Calculated properties

formula & symmetry & case & functional & result \\
\hline
In3Al3P3Sb2As & P31m, No. 157 & (10-10) facet, 18.9 Å thick & RPBE+D3 & calculated E_g^dir 0.703 eV \\
PtCuO2 & Pmna, No. 53 & - & DFT (PBEsol) & V/N 11.7 Å3/atom \\